First-principles data

## Na4PdSe2S [Immm]
optB86b-vdW results
total magnetic moment per atom: 0.00 μB per atom

## MnP-type RhSb
GGA-PBE results
total magnetic moment per atom: 0.00 μB per atom

## Co₃MnN [Pm3̄m]
r2SCAN meta-GGA results
ΔEf: -0.15 eV/atom

## Ru₅La₁₀Cl₄ [C2/m]
r²SCAN+rVV10 results
density: 6.21 g/cm³
energy relative to the most stable decomposition products: 43 meV atom⁻¹
atomisation energy per atom: 5.26 eV/atom
density of states at the Fermi level: 0.53 per eV per atom

## Sn₂ZnNa [C222₁]
r2SCAN meta-GGA results
volume: 26.1 Å3/atom

## SrKSb [P4/nmm]
r2SCAN meta-GGA results
density: 3.11 g/cm³
atomisation energy per atom: 2.67 eV/atom

## BaSiO₃ [Pbcm]
r²SCAN+rVV10 results
average sound velocity vm: 3.29 km s⁻¹
max. P-wave velocity VP over all directions: 6.30 km s⁻¹
min. single-crystal sound speed (all directions): 2.45 km s⁻¹
characteristic acoustic impedance of the polycrystalline material: 26.0 MRayl
amorphous limit of the lattice thermal conductivity at 300 K from the Cahill model: 0.95 W/mK

## GaLi₃P₂ [Ibam]
GGA-PBE results
total magnetic moment per atom: 0.00 μB per atom

## HfZnN₂ [P3m1]
HSE06 hybrid DFT results
calculated direct band gap: 3.73 eV

## CsMnCl3 [Pm-3m]
constrained RPA (on PBEsol's bands without spin) results
cRPA Hubbard U for the frontier d bands: 4.7 eV
Hund's exchange JH of the frontier d bands from constrained RPA: 0.49 eV
U/W for the frontier d manifold in the constrained random-phase approximation: 2.13
ion-to-ion electron-transfer cost over the orbitals' spread due to hopping: 4.17

## Cu3Tc4O12 [Im-3]
r2SCAN meta-GGA results
calculated E_gap: 0.00 eV

## CsTi2Cl7 [P2/c]
r²SCAN+U+rVV10 results
saturation magnetisation μ_0M_s: 0.00 T
energy of the lowest non-ferromagnetic order relative to the ferromagnetic state: -1 meV per magnetic atom